Computed values

Task: estimate the r2SCAN+rVV10 result for As₂O₆Tl (#162).
Answer: magnetic moment 0.00 μB per atom

Q: What does DFT (r2SCAN) give for Ba₂K₂O₁₂W₃ (#1)?
A: The volume is 20.6 Å³ per atom.

Q: What does DFT (PBE) give for LaHTe (P-6m2)?
A: The magnetic moment is 0.00 μB per atom.

Task: estimate the DFT (r2SCAN) result for F₆PdRb₂ (#186).
Answer: formation energy -2.34 eV per atom